DFT results

Pca2₁ ZrO2 with 6.25% Sc on cation sites and 3.12% H on anion sites (stress-free, one quasi-random Zr30Sc2O62H2 cell, uniform polarization reversal with the polar and spacer layers swapping roles) was studied in r2SCAN+rVV10 (remark: the band's highest image may be no saddle; another path to the same state is lower), where its saddle-point volume per cation site equals 36.61 Å^3 and its theoretical band gap (at the transition state) equals 4.8 eV. F hopping between interstitial positions in iridium monosilicide (IrSi) in Pnma (at rest F takes a site of Si and pushes that atom out, in the fastest direction, along [010]) was studied in RPBE + harmonic transition-state theory on rescaled r2SCAN geometries and vibrations (remark: not checked against measurements; the barrier along one axis is at rougher settings; one hop wasn't confirmed by a DFT saddle, so a barrier may be higher; most of the impurity would be trapped at vacancies, so a measured diffusivity would be lower), where its log10 diffusivity (m²/s, T = 100 °C) equals -13.9, its log10 diffusivity (m²/s, T = 400 °C) equals -11.0, its log10 diffusivity (m²/s, T = 800 °C) equals -9.6, its effective activation energy of diffusivity, −k_B d(ln D)/d(1/T), at 400 °C equals 0.49 eV and its log₁₀[D₀/(m² s⁻¹)] at 400 °C equals -7.3. the transition state of the gas-phase protolysis W(OH)2Br3 + H2O → W(OH)3Br2 + HBr (doublet path) was studied in ωB97X-D3(BJ), where its length of the developing hydrogen–bromine bond equals 1.56 Å and its forming-bond H-Br Mayer BO equals 0.72. the elementary step *Hf(NH)Br → *Hf(HBr)N on the Hf/N-terminated (100) surface of HfN was studied in RPBE//rev-vdW-DF2 (remark: this method puts whole depositions too far uphill), where its reaction energy at infinite separation of the adsorbed species equals 3.12 eV. Within PBEsol on HSE06 geometries, O in an interstitial position paired with Sc replacing Si in 4H-silicon carbide in P6_3mc (4H polytype, charge +1, spin 1, on the quasi-cubic site of Si, about C1 symmetry, nucleus: Sc with 1 O at 2.03 Å and 5 C at 2.08 to 2.63 Å, part of the defect, 2.48 Å from the atom with the most spin) (remark: the ground state is unsure) is found to have a local spin population from Voronoi analysis of 0.169 electrons. Mo–O bond cleavage in MoO2(OH)-OMoO2OH (a cluster model of MoO3) by HF2⁻ in aqueous solution (no further explicit waters, etchant at 1 mol/L, a path on which the metal first binds the new group) was studied in r2SCAN-D4/SMD//B3LYP-D4 (remark: this method missed its lab check; another path, with a much lower barrier, may be taken instead; the metal has fewer neighbors than in many solids, so may react far more easily than its film; the metal may hold too few waters; with so few waters the barrier may be far off; ωB97M-V's barriers on metals are below measured ones; forms with a further bridge, which can be much lower, were left out), where its maximum Gibbs energy rise from the reactants or any minimum to a later transition state at 25 °C equals 12.5 kJ/mol and its decadic logarithm of the Eyring–Polanyi rate per bond in s⁻¹ at 25 °C with etchant at 1 mol dm⁻³ equals 10.6. Within r2SCAN meta-GGA, an additional atom of palladium in niobium diboride (NbB2) in P6/mmm (having taken the site of one B, which it pushed off) is found to have a Pd magnetic moment of 0 μ_B, a defect relaxation volume of 23.6 Å^3 and a shortest Pd-B interatomic distance of 2.01 Å. In–P bond cleavage in In(OH)2(H2O)-PH2 (a cluster model of InP) by OH⁻ in aqueous solution (6 further explicit waters, etchant at 1 mol/L, hydrolysis) was studied in ωB97M-V/C-PCM//B3LYP-D4 (remark: this method missed its lab check; includes the metal's uptake of water; the metal may hold too few waters), where its relative Gibbs energy of the pre-reactive complex (25 °C, separated reactants as zero) equals -63.5 kJ/mol, its G(TS1) − G(separated reactants) for In–P scission at 25 °C equals 35.0 kJ/mol, its ΔG(INT) vs. separated reactants, bond cleaved and no new non-water ligand on the metal, 25 °C equals 24.2 kJ/mol, its ΔG(separated reactants → TS2) at 25 °C (H transfer) equals 26.4 kJ/mol and its Gibbs free energy change from the separated reactants to the product complex at 25 °C equals -25.9 kJ/mol.